Calculated properties

NiHf2S4 (C2/m, monoclinic); Boltzmann transport in two models of scattering (r2SCAN's bands fitted to HSE06's, with spin-orbit coupling); two-signed thermoelectric power at room temperature: 1 μV K⁻¹
AgInTe2 (silver indium ditelluride) (R3m, rhombohedral), temperature: 300, bands: hse06, doping: 20; Boltzmann transport in two models of scattering (r2SCAN's bands fitted to HSE06's, with spin-orbit coupling); two-signed thermoelectric power at room temperature: 0.0 μV K⁻¹
ordered ScTe0.5S0.5 (R3m, rhombohedral); Boltzmann transport in two models of scattering (r2SCAN's bands fitted to HSE06's, with spin-orbit coupling); two-signed thermoelectric power at room temperature: 0.0 μV K⁻¹
stannite-type Cu2HgSnTe4, temperature: 300, bands: hse06, doping: 20; Boltzmann transport in two models of scattering (r2SCAN's bands fitted to HSE06's, with spin-orbit coupling); two-signed thermoelectric power at room temperature: -150 μV K⁻¹
La2GeTe (R-3m, rhombohedral); Boltzmann transport in two models of scattering (r2SCAN's bands fitted to HSE06's, with spin-orbit coupling); two-signed thermoelectric power at room temperature: -17 μV K⁻¹